CdPb4STe4 (R-3m, no. 166), ε_biax = +1.6% in the (0001) plane, all other strains zero
functional: DFT (r2SCAN)
energy relative to the unstrained structure: 5.178 meV atom⁻¹
mean in-plane stress (negative in compression): 1.580 GPa